{"compound": "amorphous HfO2 film on amorphous InGaZnO4", "system": "O atom (bonded to 1 H at 0.98 Å and 2 Ga at 1.86 to 1.90 Å; bonded to the added H; 4.2 Å into the amorphous InGaZnO4 from the interface) at a Ga vacancy with added 2 H (charge +2; spin moment 1 μB; 2.3 Å into the amorphous InGaZnO4 from the interface) in a stack", "method": "PBEsol ΔSCF on HSE06 geometries", "remark": "atoms' shifts narrowly missed their lab check; one small model of the interface; the mean of any spin-split line; includes a wider rearrangement of the stack; atoms move off their sites", "O 1s CLS vs. the same atom with the defect absent [eV]": 1.44}
{"compound": "amorphous In-Ga oxide (In:Ga = 1:2)", "system": "O atom (neighbours Ga at 1.90 Å (which has 5 O), In at 2.12 Å (5 O), In at 2.14 Å (5 O); 2.47 Å from the defect) at interstitial H (charge -1; as H on metal; nearest metals Ga at 1.6 Å, In at 2.1 Å, Ga at 2.8 Å, Ga at 2.8 Å and Ga at 2.8 Å)", "method": "r2SCAN ΔSCF", "remark": "not checked against measurements; a learned potential made the glass; usually not the lowest form at this charge; without the cell's charged background, about 0.2 eV higher per unit of positive charge", "ΔBE(O 1s) relative to the O mean in the defect-free film [eV]": -0.74}
{"compound": "a-InGaZnO4 model prepared by cooling at 3 K/ps", "system": "O atom (neighbours In at 2.06 Å (which has 5 O), Zn at 2.07 Å (5 O), In at 2.19 Å (6 O), In at 2.55 Å (6 O)), pristine, quenched model 6", "method": "LAK ΔSCF on r2SCAN geometries", "remark": "not checked against measurements; a learned potential made the glass", "ΔBE(O 1s) relative to the O mean in the defect-free film [eV]": -0.68}
{"compound": "hexagonal La2O3", "space_group": "P-3m1", "system": "Cu on La's site, charge -2, atom: O with 3 La at 2.30 to 2.33 Å, 2.5 Å from the defect", "method": "r2SCAN ΔSCF", "remark": "such values missed their lab check", "O 1s core-level shift relative to the same site in the perfect crystal [eV]": -0.61, "O 1s XPS chemical shift vs. the mean of all oxygen sites in the defect-free crystal [eV]": -0.48, "initial-state contribution to the O 1s core-level shift relative to the same site in the perfect crystal [eV]": -0.52, "final-state contribution to the O 1s core-level shift relative to the same site in the perfect crystal [eV]": -0.09}
{"compound": "amorphous ternary oxide containing indium and zinc in a mole ratio of 2 to 1", "system": "O atom (neighbours Zn at 1.96 Å (which has 4 O), In at 2.18 Å (5 O), In at 2.19 Å (6 O), In at 2.20 Å (5 O); 2.42 Å from the defect) at an O vacancy (charge +2; the missing O was bonded to 2 In and 2 Zn; nearest metals Zn at 2.1 Å, In at 2.4 Å, Zn at 2.5 Å, In at 2.7 Å and In at 3.2 Å)", "method": "LAK ΔSCF on r2SCAN geometries", "remark": "not checked against measurements; a learned potential made the glass; without the cell's charged background, about 0.2 eV higher per unit of positive charge", "ΔBE(O 1s) relative to the O mean in the defect-free film [eV]": 0.17}
{"compound": "amorphous Al2O3 film on amorphous InGaZnO4", "system": "O atom (bonded to 1 S at 1.67 Å, 1 Al at 2.01 Å and 1 In at 2.06 Å; bonded to the added S; 1.7 Å into the amorphous InGaZnO4 from the interface) at an O vacancy with added S (charge +2; 1.6 Å into the amorphous InGaZnO4 from the interface) in a stack", "method": "r2SCAN ΔSCF on HSE06 geometries", "remark": "atoms' shifts narrowly missed their lab check; one small model of the interface", "O 1s CLS vs. mean BE inside defect-free a-InGaZnO4 [eV]": 2.17}
{"compound": "amorphous indium gallium zinc oxide with an atomic ratio of In:Ga:Zn = 3:2:1", "system": "hydroxyl's O at interstitial H (charge -1; with two electrons trapped on metals)", "method": "HSE06 ΔSCF on r2SCAN geometries", "remark": "a learned potential made the glass; without the cell's charged background, about 0.2 eV higher per unit of positive charge; most sites may ionize in a larger cell; some sites aren't minima in HSE06; some sites include a lasting rearrangement of the glass; most sites are probably less stable than at charge +1", "O 1s core-level binding energy shift relative to the O average in the defect-free film, averaged over the 6 sites bonded to 1 In and 1 Ga [eV]": 1.43, "O 1s XPS binding-energy shift from the element's average in the defect-free film (mean over the 3 sites with a bonding environment of 1 In, 1 Ga and 1 Zn) [eV]": 0.66}
{"compound": "rhombohedral LAO", "system": "F_O–Mg_Al, charge 0, atom: O with 1 Al at 1.85 Å, 1 Mg at 1.99 Å and 4 La at 2.46 to 2.91 Å, 2.0 Å from the defect", "method": "r2SCAN ΔSCF", "remark": "such values missed their lab check", "binding-energy shift of the O 1s photoemission peak from its position in the defect-free material [eV]": -0.34, "initial-state contribution to the O 1s core-level shift relative to the perfect crystal [eV]": -0.33, "core-hole screening component of the oxygen 1s XPS chemical shift vs. the defect-free crystal [eV]": -0.01}
{"compound": "amorphous In-Ga-Zn oxide (In:Ga:Zn = 1:3:2)", "system": "O atom (neighbours Ga at 1.86 Å (which has 4 O), Ga at 2.04 Å (5 O), Zn at 2.14 Å (5 O), In at 2.41 Å (6 O); 2.33 Å from the defect) at an O vacancy (charge +2; the missing O was bonded to 2 Ga and 1 Zn; nearest metals Ga at 2.0 Å, Zn at 2.2 Å, Ga at 2.2 Å, Ga at 2.9 Å and Ga at 2.9 Å)", "method": "r2SCAN ΔSCF", "remark": "not checked against measurements; a learned potential made the glass; without the cell's charged background, about 0.2 eV higher per unit of positive charge", "ΔBE(O 1s) relative to the O mean in the defect-free film [eV]": 0.50}
{"compound": "amorphous ternary oxide containing indium and gallium in a mole ratio of 1 to 1", "system": "O atom (neighbours Ga at 1.96 Å (which has 5 O), In at 2.15 Å (5 O), In at 2.21 Å (4 O), In at 2.31 Å (6 O); 2.65 Å from the defect) at an O vacancy holding one H (charge +1; as H on metal; the missing O was bonded to 2 In and 1 Ga; nearest metals Ga at 1.7 Å, In at 2.2 Å, In at 2.3 Å, In at 3.6 Å and In at 3.7 Å)", "method": "LAK ΔSCF on r2SCAN geometries", "remark": "not checked against measurements; a learned potential made the glass; without the cell's charged background, about 0.2 eV higher per unit of positive charge", "ΔBE(O 1s) relative to the O mean in the defect-free film [eV]": 0.91}
{"compound": "amorphous HfO2 film on amorphous InGa3Zn2O8", "system": "O atom (bonded to 3 Hf at 2.01 to 2.16 Å; 5.9 Å into the amorphous HfO2 from the interface) in a stack", "method": "HSE06 ΔSCF", "remark": "atoms' shifts narrowly missed their lab check; one small model of the interface", "core-level shift (CLS) of O 1s from its mean binding energy at interior sites of the amorphous HfO2 [eV]": 0.37}
{"compound": "W(110)–amorphous HfO2–W(110) junction with O added at an areal density of 6.2 nm⁻²", "system": "O atom (bonded to 3 W at 2.06 to 2.35 Å and 1 Hf at 2.06 Å; 2.6 Å from the defect's centre; 1.4 Å outside the electrode's outer plane) at interstitial O (1.3 Å outside the electrode's outer plane) in a stack", "method": "PBEsol ΔSCF on r2SCAN geometries", "remark": "atoms' shifts narrowly missed their lab check; one small model of the interface; the stack has a lower, rebuilt form; includes a wider rearrangement of the stack", "O 1s CLS vs. the same atom with the defect absent [eV]": 0.55, "initial-state component of the O 1s CLS vs. the same atom in the defect-free cell [eV]": 0.46, "screening part of the defect-induced O 1s core-level shift (same atom, with vs. without the defect) [eV]": 0.09}